compound	symmetry	system	experimental value	method	remark	result
InP	P6$_3$/mmc, No. 194	-	InP (F-43m): shear modulus 34 GPa, Young's modulus 86 GPa; InP (zincblende, F-43m): Poisson's ratio 0.369 (single crystal, 300 K, stress and transverse strain within {111} plane, from measured elastic constants, ultrasonic wave velocities)	DFT (PBE)	-	N(E) within ~0.2 eV of E$_F$ 0.370 states/eV per atom; ⟨v$_F$⟩ 6.470 10⁵ m/s; Voigt–Reuss–Hill shear modulus 23.62 GPa; isotropic Young's modulus in the Voigt–Reuss–Hill (VRH) scheme 63.80 GPa; relative energy vs. the sphalerite-type polymorph 304.1 meV atom⁻¹; Poisson's ratio (Voigt–Reuss–Hill average) 0.351
Pb2NI	R-3m	-	-	DFT (PBEsol)	-	N(E) within ~0.2 eV of E$_F$ 0.152 states/eV per atom; ⟨v$_F$⟩ 4.764 10⁵ m/s
LaAlGe	I4$_1$md, No. 109	-	-	DFT (PBEsol)	doubtful	N(E) within ~0.2 eV of E$_F$ 0.222 states/eV per atom
MnFe$_2$	Fmmm, No. 69	-	-	PW91	-	N(E) within ~0.2 eV of E$_F$ 1.083 states/eV per atom; ⟨v$_F$⟩ 3.016 10⁵ m/s; spin polarisation near the Fermi level 51.61 %; maximum atom-resolved spin moment 2.284 Bohr magnetons
Ti3Sn	Pm-3m	-1.5% uniaxial strain along [001]	-	SCAN	-	N(E) within ~0.2 eV of E$_F$ 1.214 states/eV per atom; ⟨v$_F$⟩ 1.905 10⁵ m/s
TaWS2Se2	P-6m2	+1.6% uniaxial strain along [11-20]	-	r2SCAN meta-GGA	-	N(E) within ~0.2 eV of E$_F$ 0.409 states/eV per atom
ordered PdGe$_{0.5}$Si$_{0.5}$	P2$_1$/m, No. 11	-	-	DFT (PBEsol)	-	N(E) within ~0.2 eV of E$_F$ 0.287 states/eV per atom
Pb$_5$SiC$_2$	P3m1, No. 156	(0001)-plane biaxial strain: +1.5%, cell clamped out of plane	-	DFT (PBEsol)	-	N(E) within ~0.2 eV of E$_F$ 0.467 states/eV per atom; strain-induced change in total energy 4.919 meV atom⁻¹; ⟨σ$_∥$⟩ (tension positive) 2.308 GPa
TlInAsBr	Fmmm	-	-	SCAN	-	N(E) within ~0.2 eV of E$_F$ 0.107 states/eV per atom
W2NbS5Se	-	sheet	-	DFT (PBEsol)	-	N(E) within ~0.2 eV of E$_F$ 0.338 states/eV per atom
LiRh$_2$As	Fm$\bar{3}$m, No. 225	at a pressure of 12 GPa	-	optB88-vdW	-	N(E) within ~0.2 eV of E$_F$ 0.539 states/eV per atom; ⟨v$_F$⟩ 2.925 10⁵ m/s
FeB-type HfSi	Pnma, No. 62	biaxially strained by +2.4% in the (100) plane	-	RPBE	-	N(E) within ~0.2 eV of E$_F$ 0.228 states/eV per atom
TiPt$_2$NiSi$_4$	Pm, No. 6	biaxially strained by +2.4% in the (010) plane	-	DFT (PBEsol)	-	N(E) within ~0.2 eV of E$_F$ 0.647 states/eV per atom; strain-induced change in total energy 9.557 meV atom⁻¹; ⟨σ$_∥$⟩ (tension positive) 3.814 GPa
NiCuAl$_2$	P4/mmm, No. 123	biaxially strained by +1% in the (001) plane	-	TPSS	-	N(E) within ~0.2 eV of E$_F$ 0.251 states/eV per atom
PdNiGe$_2$	Pmn2$_1$, No. 31	-	-	DFT (PBE)	-	N(E) within ~0.2 eV of E$_F$ 0.283 states/eV per atom
RuNiPt$_2$	P4/mmm, No. 123	-	-	DFT-LDA	-	N(E) within ~0.2 eV of E$_F$ 1.532 states/eV per atom; ⟨v$_F$⟩ 2.979 10⁵ m/s
NbSe$_2$	-	free-standing 2D crystal	-	DFT (PBEsol)	-	N(E) within ~0.2 eV of E$_F$ 0.687 states/eV per atom; mean 2D Young's modulus 74.11 N/m
Ni$_5$CuSb$_2$	Amm2, No. 38	-	-	DFT (PBEsol)	-	N(E) within ~0.2 eV of E$_F$ 0.821 states/eV per atom
Hf$_4$CN	I$\bar{4}$m2, No. 119	biaxially strained by -0.75% in the (001) plane	-	DFT (PBE)	-	N(E) within ~0.2 eV of E$_F$ 0.370 states/eV per atom
FeGa$_2$S$_4$	P$\bar{4}$2m, No. 111	-	-	DFT (PBEsol)	not the ground state	N(E) within ~0.2 eV of E$_F$ 0.279 states/eV per atom; spin polarisation near the Fermi level -99.98 %; maximum atom-resolved spin moment 3.006 Bohr magnetons
Ti$_4$NbN$_5$	C2/m, No. 12	biaxially strained by +2% in the (010) plane	-	DFT-LDA	-	N(E) within ~0.2 eV of E$_F$ 0.446 states/eV per atom
CuZnCl$_4$	P$\bar{4}$m2, No. 115	(001)-plane biaxial strain: -2.25%, cell clamped out of plane	-	PBE+D3(BJ)	-	N(E) within ~0.2 eV of E$_F$ 0.605 states/eV per atom; spin polarisation near the Fermi level -39.09 %; maximum atom-resolved spin moment 0.417 Bohr magnetons; strain-induced change in total energy 4.443 meV atom⁻¹; ⟨σ$_∥$⟩ (tension positive) -1.211 GPa
ordered CdS$_{0.25}$Se$_{0.75}$	Pmmm, No. 47	-	-	DFT-LDA	doubtful	N(E) within ~0.2 eV of E$_F$ 0.191 states/eV per atom
FePd$_2$PtNi$_4$	P4mm, No. 99	-	-	r2SCAN meta-GGA	-	N(E) within ~0.2 eV of E$_F$ 0.983 states/eV per atom; spin polarisation near the Fermi level -68.46 %; maximum atom-resolved spin moment 3.278 Bohr magnetons